PET-MAD-S 1.6 (machine-learned potential) gives C4H7BrAtNS2 (Cc) a volume of 15 Å³/atom.